r2SCAN + T-matrix and Boltzmann transport run on rutile SnO2 (P42/mnm), Au on Sn's site, charge +1, no free-carrier scattering, 1e20 defects/cm³ (remark: this method missed its lab check on dopants that give free carriers) finished: mean rate of pure mass-difference scattering of phonons by defects at 1.5 THz = 0.46 ns⁻¹, mean rate of pure mass-difference scattering of phonons by defects at 2 THz = 2.2 ns⁻¹, mean rate of pure mass-difference scattering of phonons by defects at 3 THz = 30 ns⁻¹, mean rate of pure mass-difference scattering of phonons by defects at 4 THz = 23 ns⁻¹, mean rate of pure mass-difference scattering of phonons by defects at 6 THz = 17 ns⁻¹, mean rate of pure mass-difference scattering of phonons by defects at 8 THz = 14 ns⁻¹
r2SCAN+rVV10 run on β-Si3N4(0001) surface terminated with 6.0 OH nm⁻² and 6.0 NH nm⁻², tetrakis(dimethylamido)hafnium adsorbed on a full inhibitor layer of (dimethylamino)trimethylsilane (bound by SiMe3(NMe2) + H* → SiC3H9* + C2H7N; 2.0 per nm²), 1.50 nm² cell (remark: not checked against measurements; the slab has a lower form) finished: molecular adsorption energy (negative if bound) = -0.55 eV
HSE run on diamond cubic Si (Fd-3m), C on Si's site next to a vacancy of Si, charge -1, spin 1/2, about Cs symmetry, nucleus: C with 3 Si at 1.86 Å, part of the defect, 4.35 Å from the atom with the most spin finished: isotropic HFCC for ¹³C = 4.36 MHz, dipolar ¹³C hyperfine coupling constant T (A∥ = a_iso + 2T) = 1.88 MHz, Voronoi atomic spin population ρ = 0.019 electrons, Ns↑ − Ns↓ in the atom's PAW sphere = 0.001 electrons, p contribution to the site's PAW-sphere spin magnetisation = 0.010 electrons
LAK on r2SCAN geometries run on amorphous In-Ga-Zn oxide (In:Ga:Zn = 3:1:1), O atom (bonded to 2 Ga and 1 Zn; 2.99 Å from the defect) at an O vacancy holding one H (charge -1; as H on metal; the missing O was bonded to 2 In and 2 Zn; nearest metals Zn at 2.0 Å, In at 2.3 Å, In at 2.4 Å, Ga at 2.5 Å and Zn at 2.6 Å) (remark: such values missed their lab check; a learned potential made the glass; it may ionize in a larger cell; metals trap two of the electrons, and in HSE06 such forms are almost never as stable as charge +1) finished: ¹⁷O QCC (C_Q) = 5.36 MHz
rev-vdW-DF2//r2SCAN+rVV10 run on GaAs (110) surface, otherwise clean, reaction AsH3(g) + CH3* → AsH2* + CH4(g) (exchange with a surface group; the molecule's H atom bonds to the surface group's C atom, and the rest of the molecule stays on the surface) at a surface Ga atom, a neighbouring As bears H, 1.35 nm² cell (remark: not checked against measurements; the barrier may be largely the molecule's release from another site) finished: Ea (relative to the adsorbed state) = 1.63 eV, transition-state energy relative to the separated reactants = 1.07 eV, activation energy of the reverse reaction starting from the adsorbed products = 1.83 eV
GGA-PBEsol run on polar orthorhombic (Pca21) ZrO2 with Sc on 6.25% of the cation sites and compensating vacancies on 1.56% of the O sites, (111) film at +3% biaxial strain, one quasi-random Zr30Sc2O63 cell (remark: not checked against measurements; the polar phase is strongly distorted) finished: mean strain-clamped static permittivity, electronic plus ionic = 37.2, clamped out-of-plane dielectric constant of the film (static) = 39.2, one third of the trace of the optical dielectric tensor = 5.42, low-frequency dielectric constant along [100], the long axis, at constant strain = 23.5, low-frequency dielectric constant along [010], clamped cell = 37.6, εcc(0) at fixed strain, c being the polar axis = 50.5
optB88-vdW//r2SCAN+rVV10 run on TiN(111) + 1 ML O (next-layer N sites) + 1/3 ML H (on O), reaction O-H* + Ru(chd)(CO)3 → O-Ru(CO)3(chd·H)* (Ru(chd)(CO)3 = tricarbonyl(1,3-cyclohexadiene)ruthenium), 0.93 nm² cell (remark: not checked against measurements) finished: ΔE_rxn (separated reactants → adsorbed products) = -0.81 eV
r²SCAN run on zinc-blende AlP (F-43m), Mo on Al's site (remark: the spin is unsure) finished: unpaired electron number in the q = +1 state = 2, μ_Mo in the PAW sphere at defect charge state q = +1 = 1.63 μ_B
a mean-field microkinetic model on rev-vdW-DF2 (worse than guessing on published processes) run on thermal ALD of Ni2Si on Ni-terminated δ-Ni2Si(100) (axes b < a < c) from Ni(iPr-amd)2, then SiH2I2, doses: 10 Pa for 2 s then 100 Pa for 10 s, with 5 s purges, iPr-amd: N,N'-diisopropylacetamidinate (remark: this model missed its lab check; growth from the precursor alone may be false; the model has no sink for the precursor's carbon, so any that stays limits growth; some by-products' volatility is assumed; saturation is unsure, as dense layers rebuild the surface; by-products leave only because the model's crowding weakens their binding; unlimited, CVD-like growth from an endless supply of gas, off the film's composition, with solid C favoured; the amount may depend on the film's assumed reach) finished: net GPC (Ni, 300 °C) = 100 atoms/nm², net GPC (Si, 300 °C) = 210 atoms/nm²
ωB97X-D3(BJ) run on gaseous Ir(acac)3⁻, doublet, anion of: tris(acetylacetonato)iridium (remark: the ion is at best metastable) finished: shortest central atom–ligand distance d(Ir–O) = 1.998 Å, center-to-ligand d_max(Ir–O) = 2.057 Å, smallest angle subtended at iridium by two bonded oxygen atoms = 86 degrees, maximum O-Ir-O angle = 176 degrees
LDA run on wurtzite AlN with Zn on 16.7% of the cation sites and Ti on 16.7% of the cation sites, (0001) film at +3% biaxial strain, one quasi-random Al32Zn8Ti8N48 cell (remark: not checked against measurements) finished: basal-plane static dielectric constant at fixed strain = 10.99, low-frequency dielectric constant for E ∥ c, clamped cell = 15.27
HSE06 on r2SCAN+rVV10 geometries run on wurtzite AlN with Ca on 8.33% of the cation sites and Si on 8.33% of the cation sites, stress-free, one quasi-random Al40Ca4Si4N48 cell, uniform polarization reversal through the layered hexagonal structure (remark: not checked against measurements) finished: polarization switching barrier = 246.1 meV per formula unit
HSE06-D3(BJ) on r2SCAN+rVV10 geometries run on an antiparallel bilayer of MoS2 in AbA AcA stacking, sites lettered from the bottom, anions in capitals (remark: not checked against measurements; sensitive to the layer spacing, which this method didn't relax) finished: relative stacking energy (AbA BaB set to zero) = 110.69 meV per unit cell
r²SCAN run on H interstitial in amorphous In-Ga-Zn-O (In:Ga:Zn = 3:1:2), charge -1, as a hydroxyl whose O is bonded to Ga at 1.91 Å, Zn at 2.02 Å, with the next O 1.69 Å from H (remark: a learned potential made the glass; this method's wavenumbers just missed their lab check) finished: harmonic O-H stretching frequency = 3229 cm^-1, oxygen–hydrogen bond length = 0.989 Å, Bader charge on H = 0.61 e
optB88-vdW//rev-vdW-DF2 run on splitting of surface-bound MoO2(NH)Cl into surface-bound MoO2NCl and one hydrogen adatom on the (001) face of beta-Mo2N terminated by molybdenum and nitrogen (remark: the same calculation in rev-vdW-DF2 missed its lab check; the program warned about an electronic state) finished: ETS − EIS, with the adsorbed reactant as initial state = 1.41 eV
HSE06 on r2SCAN geometries run on amorphous InGaZnO_x (In/Ga/Zn molar ratio 2/1/2), In atom (bonded to 4 O; 3.50 Å from the defect) at interstitial H (charge +1; as a hydroxyl; nearest metals Zn at 2.4 Å, Zn at 2.5 Å, In at 2.8 Å, Ga at 3.0 Å and In at 3.1 Å) (remark: such values missed their lab check, which had only other elements; a learned potential made the glass) finished: ¹¹⁵In quadrupolar coupling constant C_Q = -192 MHz
transition-state theory on optB88-vdW//r2SCAN+rVV10 run on bare Cu(111) surface, reaction HfI4 → HfI3* + I* at a full inhibitor layer of butanethiol (bound by BuSH → C4H9S* + ½ H2; 6.1 per nm²), 1.48 nm² cell, gas at 10 Pa (remark: not checked against measurements; a higher saddle may lie on the way; a product has no bond to the surface, and might desorb; an inhibitor lifts off the surface, over an unknown barrier; an unconfirmed saddle; includes a rearrangement of the surface; the inhibitors move aside, over an unknown barrier; with estimated vibrations) finished: log10 of the back-reaction rate constant in s⁻¹ at 250 °C = -6.2
r2SCAN+rVV10 run on wurtzite GaN alloyed with La at 8.33% of the cation sites, (0001) film at -1% biaxial strain, one quasi-random Ga44La4N48 cell finished: cell volume per cation = 23.65 Å³, axial ratio c/a = 1.642, mean dimensionless internal parameter, u = 0.3758, mean in-plane stress (tensile positive) = -3.8 GPa
r2SCAN+rVV10 run on Si(001) 2×1 surface with the first layer replaced by Ge, without co-adsorbates, reaction SiH2Cl* → SiHCl* + H* (decomposition of an adsorbed fragment; the group's H moves to a surface Ge atom that is three or more bonds from its site, and its Si atom bonds to a surface Ge atom that is three or more bonds from its site) at the two atoms of one dimer (Ge-SiH2Cl and Ge-Cl), 2.36 nm² cell (remark: this method missed its lab check on barriers; a lower path may exist; a state with two lone dangling bonds may have a lower, spin-polarized form) finished: activation energy Ea = 2.26 eV
HSE run on sulfur ad-atom on a single freestanding sheet of 2H-phase MoSe2 (remark: not checked against measurements) finished: formation enthalpy of the neutral defect relative to α-S = 1.37 eV
RPBE-D3//r2SCAN+rVV10 run on SiMe4 adsorbed on fluorinated β-Ga2O3(010), with 2.9 terminal F and 8.7 bridging F per nm², coverage 0.73 per nm², intact (remark: not checked against measurements; the surface is metastable, as it has a lower form; a bond of the surface opens) finished: E_ads (negative for stable adsorption) = -0.48 eV
B3LYP-D4/C-PCM run on second transition state in the aqueous oxidation of the In-N bond of In(OH)2(H2O)-NH2 (a cluster model of InN) by H2O2, 3 further explicit waters, etchant at 1 mol/L, multistep oxidation; at this point: In-O forms, N-O forms, In-N breaks and O-O breaks finished: In–N_LG distance (LG: leaving group) = 3.359 Å, imaginary-mode frequency νi (magnitude) = 443 cm^-1, length of the forming In–O bond = 2.324 Å, attack angle relative to the bond to the leaving group = 84 degrees
rev-vdW-DF2 run on (2,4-dimethylpentadienyl)(ethylcyclopentadienyl)ruthenium adsorbed on bare W(110), coverage 0.88 per nm², intact (remark: partly dissociated, with a bond stretched by over 18%) finished: closest bonding distance of adsorbate Ru to surface W = 2.73 Å
HSE06-D3(BJ)//r2SCAN+rVV10 run on native copper oxide modeled as Cu2O(100) with 5.6 bridging OH nm⁻², reaction O-H* + MoOF4 → O-MoF4(OH)*, 1.43 nm² cell (remark: r2SCAN+rVV10 missed its lab check on barriers; an electron probably moves on adsorption; its electronic state is in doubt) finished: activation energy Ea referenced to the adsorbed state = 1.31 eV